{"formula": "V3W2Al", "sg": "No. 123", "xc": "r²SCAN", "phonon-limited resistivity at 300 K [μΩ cm]": 39.7}
{"formula": "La2Ni2SiAs", "sg": "P-6m2", "xc": "PBEsol", "phonon-limited resistivity at 300 K [μΩ cm]": 43.8}
{"formula": "Pt2Cu", "sg": "No. 15", "xc": "r²SCAN", "phonon-limited resistivity at 300 K [μΩ cm]": 22.7}
{"formula": "Pt2Zn2Ga", "sg": "No. 164", "xc": "PBEsol", "phonon-limited resistivity at 300 K [μΩ cm]": 13.3}
{"formula": "LaTaNi2Ge2", "sg": "No. 164", "xc": "PBEsol", "phonon-limited resistivity at 300 K [μΩ cm]": 58.3}
{"formula": "TiSi4TaC6", "sg": "No. 156", "case": "+1.2% biaxial strain parallel to (10-10)", "xc": "r²SCAN", "remark": "doubtful", "phonon-limited resistivity at 300 K [μΩ cm]": 180.9}
{"formula": "TiTaWMo", "sg": "No. 47", "xc": "r²SCAN", "phonon-limited resistivity at 300 K [μΩ cm]": 15.6}
{"formula": "Zr3WN4", "sg": "No. 25", "xc": "r²SCAN", "phonon-limited resistivity at 300 K [μΩ cm]": 47.5}
{"formula": "VMoP2", "sg": "No. 44", "xc": "PBEsol", "phonon-limited resistivity at 300 K [μΩ cm]": 21.8}
{"formula": "Zr2Cu4ZnAl", "sg": "P-3m1", "case": "on the lattice of Zr2Ni4ZnAl", "xc": "PBEsol", "phonon-limited resistivity at 300 K [μΩ cm]": 32.0}
{"formula": "Li2AuIn", "sg": "No. 216", "xc": "PBEsol", "phonon-limited resistivity at 300 K [μΩ cm]": 9.0}
{"formula": "Ta3Te", "sg": "Pm-3n", "xc": "PBEsol", "phonon-limited resistivity at 300 K [μΩ cm]": 36.5}
{"formula": "Li3Ga", "sg": "No. 225", "case": "constrained to the Li3Au lattice", "xc": "PBEsol", "remark": "doubtful: two programs disagree under PBEsol", "phonon-limited resistivity at 300 K [μΩ cm]": 13.2}
{"formula": "MgSc2Ga", "sg": "No. 123", "xc": "r²SCAN", "remark": "doubtful", "phonon-limited resistivity at 300 K [μΩ cm]": 35.2}
{"formula": "LaPt2PdSi2", "sg": "No. 164", "xc": "r²SCAN", "phonon-limited resistivity at 300 K [μΩ cm]": 19.7}
{"formula": "SrCuSi3", "sg": "No. 107", "xc": "r²SCAN", "phonon-limited resistivity at 300 K [μΩ cm]": 15.0}
{"formula": "CuTiP2", "sg": "No. 129", "xc": "r²SCAN", "phonon-limited resistivity at 300 K [μΩ cm]": 24.8}
{"formula": "Ag2Pt5Cu", "sg": "No. 139", "xc": "r²SCAN", "phonon-limited resistivity at 300 K [μΩ cm]": 7.9}
{"formula": "Hf2InGa", "sg": "No. 38", "xc": "PBEsol", "phonon-limited resistivity at 300 K [μΩ cm]": 31.2}
{"formula": "Pt3Cu", "sg": "No. 139", "xc": "r²SCAN", "phonon-limited resistivity at 300 K [μΩ cm]": 24.2}
{"formula": "BaCu3", "sg": "No. 166", "case": "constrained to the BaPt3 lattice", "xc": "r²SCAN", "phonon-limited resistivity at 300 K [μΩ cm]": 24.6}
{"formula": "RhCu", "sg": "P4/nmm", "xc": "r²SCAN", "phonon-limited resistivity at 300 K [μΩ cm]": 13.8}
{"formula": "MgAg3", "sg": "No. 194", "xc": "r²SCAN", "phonon-limited resistivity at 300 K [μΩ cm]": 3.4}
{"formula": "Lu2Ga", "sg": "No. 139", "xc": "PBEsol", "phonon-limited resistivity at 300 K [μΩ cm]": 40.6}
{"formula": "Y2AsTe", "sg": "R-3m", "xc": "PBEsol", "phonon-limited resistivity at 300 K [μΩ cm]": 22.0}
{"formula": "TiMoPtCu", "sg": "Pmmm", "xc": "PBEsol", "phonon-limited resistivity at 300 K [μΩ cm]": 17.2}
{"formula": "ZrCuGaAl", "sg": "Pmmm", "xc": "PBEsol", "phonon-limited resistivity at 300 K [μΩ cm]": 15.8}
{"formula": "Mo2IrNi", "sg": "Pmmm", "xc": "PBEsol", "phonon-limited resistivity at 300 K [μΩ cm]": 16.4}
{"formula": "Ti2Ga", "sg": "No. 71", "xc": "PBEsol", "phonon-limited resistivity at 300 K [μΩ cm]": 25.8}
{"formula": "Ta3MoGa2C2", "sg": "No. 156", "xc": "r²SCAN", "phonon-limited resistivity at 300 K [μΩ cm]": 26.7}
{"formula": "Ta3Al5", "sg": "No. 47", "xc": "r²SCAN", "phonon-limited resistivity at 300 K [μΩ cm]": 22.0}
{"formula": "ZrPd6Sb", "sg": "No. 123", "xc": "r²SCAN", "phonon-limited resistivity at 300 K [μΩ cm]": 45.2}